At the r2SCAN molecular dynamics level, the recoil ejection of CuO from the surface of initially clean Cu(111) with 1.5 O atoms added per nm² (CuO with its shared ligands kicked outward normal to the surface, its Cu bonded to 9 surface Cu atoms and its O atoms making 2 bonds to surface Cu, Cu 1.09 Å under the uppermost atom, 0.66 nm², 0 K, one run at 7.744 eV recoil) shows a net restoring force F acting on the recoiling CuO at 129.76 fs of 1.72 eV/Å and a net restoring force F acting on the recoiling CuO at 176.45 fs of 0.39 eV/Å.